crystal  symmetry  theory  result
triclinic RuSe₄W₂  P-1, triclinic  r²SCAN  shear modulus 33.1 GPa; Young's modulus 81.3 GPa; Poisson ratio 0.23; density 8.56 g/cm³; hydrostatic bulk modulus 49.8 GPa; universal anisotropy index 1.9
monoclinic Cs₃Te₆TmY₂  C2/m, monoclinic  r²SCAN+rVV10  distance to the next valence band 0.00 eV
monoclinic Cs₃F₇Th  Cm, monoclinic  r²SCAN  field gradient Vzz (Th) 2.48 ×10²¹ V/m²; field gradient's asymmetry (Th) 0.09; quadrupole coupling size (Th) 187 MHz; highest NQR line (Th) 55.9 MHz
β-RbMnCl₃·2H₂O  -  HSE  theoretical least direct gap 5.29 eV